Computed values

formula  symmetry  system  method  remark  result
ordered Sr0.75Ca0.25O  Pm-3m  neutral Ca-on-Sr antisite defect (Ca_Sr), 32-atom supercell, elemental reference states  OFR2  doubtful: it includes the strain energy of another functional's geometry  ΔEf -0.32 eV
SnRuLa3  P2_1/m  (010) facet, d_slab = 10.9 Å  vdW-DF-C09  -  DOS near EF (about ±0.2 eV) 0.834 states/eV per atom
Zr3Pt2PdZn3  P-62m  -  MACE-MPA-0 (machine-learned potential)  -  lowest optical phonon frequency at Γ (imaginary shown as negative) 79.34 1/cm
W5Ta3  Im-3m  -  EAM (force field)  -  cell volume per atom 16.5 Å3/atom
MnGe4Se5  I4  -  PBEsol  -  heat of formation -0.24 eV atom⁻¹
RbK2PtO4  I-4m2  -  PBEsol  -  lowest optical phonon frequency at Γ (imaginary shown as negative) 74.72 1/cm
BiLa14Mg  P4/mmm  neutral native La interstitial (La_i), cell size N_atoms = 32  HSE12  -  DOS near EF (about ±0.4 eV) 0.946 states/eV per atom
SnPtCa  P31m  Ga substitutional on Sn (Ga_Sn), 1 out of 9  r²SCAN  -  length of lattice vector a 7.341 angstrom; c-axis lattice parameter 4.211 angstrom; mean distance between the dopant and its 4 nearest neighbours 2.741 angstrom; change in cell volume per atom -1.093 %
TcSrO3  C2/m  (100) facet, d_slab = 6.1 Å  SOGGA  -  E_vac − E_VBM 3.07 eV
Pb4SSe2Te  R3m  neutral Se-on-Te antisite, 32-atom cell, from the pure elements  SevenNet-0 (machine-learned potential)  -  ΔEf -0.24 eV
TiMo8  I4/mmm  (110) surface, 13.3 Å film  rev-vdW-DF2  doubtful  DOS near EF (about ±0.2 eV) 0.798 states/eV per atom
Ag4HfSc  P4/mmm  -  r2SCAN+rVV10  -  DOS near EF (about ±0.4 eV) 0.379 states/eV per atom